Q: What does r2SCAN give for Cu₂SnF₈ in No. 12?
A: The average phonon frequency of the Cu atoms is 201 cm-1, the average phonon frequency of the Sn atoms is 217 cm-1 and the average phonon frequency of the F atoms is 301 cm-1.

Task: estimate the r2SCAN result for Rb₂Ti₆O₁₃ in No. 12.
Answer: average phonon frequency of the Rb atoms 98 cm-1, average phonon frequency of the Ti atoms 315 cm-1 and average phonon frequency of the O atoms 430 cm-1

Q: What does r2SCAN give for Pr(SO₄)Cl in No. 14?
A: The average phonon frequency of the Pr atoms is 125 cm-1, the average phonon frequency of the S atoms is 691 cm-1, the average phonon frequency of the Cl atoms is 183 cm-1 and the average phonon frequency of the O atoms is 507 cm-1.

Task: estimate the r2SCAN result for SrMg₃TiN₄ in No. 8.
Answer: average phonon frequency of the Sr atoms 121 cm-1, average phonon frequency of the Mg atoms 336 cm-1, average phonon frequency of the Ti atoms 349 cm-1 and average phonon frequency of the N atoms 479 cm-1

Q: What does r2SCAN give for Y₂Rh₆BC in No. 225?
A: The average phonon frequency of the Y atoms is 154 cm-1, the average phonon frequency of the Rh atoms is 150 cm-1, the average phonon frequency of the B atoms is 532 cm-1 and the average phonon frequency of the C atoms is 488 cm-1.

Q: What does r2SCAN give for Ca2Ru2O7 in Fd-3m?
A: The average phonon frequency of the Ca atoms is 196 cm-1, the average phonon frequency of the Ru atoms is 248 cm-1 and the average phonon frequency of the O atoms is 416 cm-1.

Q: What does r2SCAN give for wurtzite BeS in P63mc?
A: The average phonon frequency of the Be atoms is 509 cm-1 and the average phonon frequency of the S atoms is 298 cm-1.

Q: What does r2SCAN give for B8 AlP?
A: The average phonon frequency of the Al atoms is 243 cm-1 and the average phonon frequency of the P atoms is 270 cm-1.

Task: estimate the r²SCAN+U result for TbCrO₄ in No. 98.
Answer: average phonon frequency of the Tb atoms 134 cm-1, average phonon frequency of the Cr atoms 404 cm-1 and average phonon frequency of the O atoms 423 cm-1

Q: What does r2SCAN give for α-quartz SiO2 in P3221?
A: The average phonon frequency of the Si atoms is 608 cm-1 and the average phonon frequency of the O atoms is 546 cm-1.

Task: estimate the r2SCAN result for Li4Be3(AsO4)3Cl in P-43n.
Answer: average phonon frequency of the Li atoms 377 cm-1, average phonon frequency of the Be atoms 673 cm-1, average phonon frequency of the As atoms 339 cm-1, average phonon frequency of the O atoms 506 cm-1 and average phonon frequency of the Cl atoms 132 cm-1

Q: What does r2SCAN give for ZnTiN2 in Pna21?
A: The average phonon frequency of the Zn atoms is 169 cm-1, the average phonon frequency of the Ti atoms is 334 cm-1 and the average phonon frequency of the N atoms is 527 cm-1.

Task: estimate the r²SCAN+U result for KTl2UI6 in R3.
Answer: average phonon frequency of the K atoms 96 cm-1, average phonon frequency of the Tl atoms 37 cm-1, average phonon frequency of the U atoms 76 cm-1 and average phonon frequency of the I atoms 59 cm-1

Q: What does r2SCAN give for Sr₅Ga₂F₁₆ in No. 68?
A: The average phonon frequency of the Sr atoms is 137 cm-1, the average phonon frequency of the Ga atoms is 267 cm-1 and the average phonon frequency of the F atoms is 278 cm-1.

Task: estimate the r²SCAN+rVV10 result for K3Ba2US6 in C2/m.
Answer: average phonon frequency of the K atoms 115 cm-1, average phonon frequency of the Ba atoms 93 cm-1, average phonon frequency of the U atoms 113 cm-1 and average phonon frequency of the S atoms 200 cm-1

Q: What does r2SCAN give for Zr₂NiAs₂ in No. 194?
A: The average phonon frequency of the Zr atoms is 151 cm-1, the average phonon frequency of the Ni atoms is 197 cm-1 and the average phonon frequency of the As atoms is 202 cm-1.

Q: What does r2SCAN give for ZnZrNb2O8 in P2?
A: The average phonon frequency of the Zn atoms is 152 cm-1, the average phonon frequency of the Zr atoms is 206 cm-1, the average phonon frequency of the Nb atoms is 249 cm-1 and the average phonon frequency of the O atoms is 436 cm-1.

Q: What does r2SCAN give for DySnGe in No. 63?
A: The average phonon frequency of the Dy atoms is 101 cm-1, the average phonon frequency of the Sn atoms is 109 cm-1 and the average phonon frequency of the Ge atoms is 142 cm-1.

Q: What does r2SCAN give for NbO in Pm-3m?
A: The average phonon frequency is 323 cm-1, the Θ_D from the first moment of the phonon DOS is 620 K, the largest phonon DOS gap is 97 cm-1, the zero-point vibrational energy (ZPVE) is 60.1 meV per atom and the isochoric specific heat capacity (298 K) is 0.367 J/(g K).
In experiments on it, the Debye temperature is 657 K (ordered defect NaCl, calorimetric, extrapolated to 0 K).

Q: What does r²SCAN+U give for MnHfO₃ in No. 148?
A: The average phonon frequency of the Mn atoms is 180 cm-1, the average phonon frequency of the Hf atoms is 162 cm-1 and the average phonon frequency of the O atoms is 427 cm-1.

Task: estimate the r2SCAN result for BeZnGe2As4 in I-42m.
Answer: average phonon frequency 220 cm-1, Θ_D from the first moment of the phonon DOS 422 K, largest phonon DOS gap 174 cm-1, zero-point vibrational energy (ZPVE) 40.9 meV per atom and isochoric specific heat capacity (298 K) 0.343 J/(g K)

Task: estimate the r2SCAN result for CuGaF₆ in No. 148.
Answer: average phonon frequency of the Cu atoms 287 cm-1, average phonon frequency of the Ga atoms 248 cm-1 and average phonon frequency of the F atoms 329 cm-1

Task: estimate the r²SCAN+rVV10 result for Ba₆N₂Te₃ in No. 167.
Answer: average phonon frequency of the Ba atoms 83 cm-1, average phonon frequency of the N atoms 285 cm-1 and average phonon frequency of the Te atoms 80 cm-1

Task: estimate the r²SCAN+rVV10 result for Eu3As2S8 in R-3c.
Answer: average phonon frequency 183 cm-1, Θ_D from the first moment of the phonon DOS 352 K, largest phonon DOS gap 44 cm-1, zero-point vibrational energy (ZPVE) 34.1 meV per atom and isochoric specific heat capacity (298 K) 0.345 J/(g K)